Task: estimate the PBEsol result for Si: the Si(001) surface with 2 Cl and 1 Si added, structure ee4ff9.
Answer: total energy change from the initial state -0.48 eV